Computed values

[RPBE//r2SCAN+rVV10] (101) face of α-cristobalite (SiO2) bearing 4.9 single silanols (≡Si–OH) per square nanometre, reaction O-Sn(OMe)3* + NH3 → O-Sn(NH2)(OMe)2* + MeOH (co-reactant's ligand exchange; following O-H* + Sn(OMe)4 → O-Sn(OMe)3* + MeOH; the grafted Sn is bonded to one O and one OH of the surface), lateral cell size 1.63 nm² (remark: r2SCAN+rVV10 missed its lab check on barriers): intrinsic activation energy (adsorbed state to transition state) = 0.47 eV, ΔE‡ relative to separated reactants = -0.08 eV, reverse activation energy relative to the adsorbed products = 0.05 eV, overall barrier for reaction and desorption, taken as the largest uphill energy difference from any earlier to any later state = 0.65 eV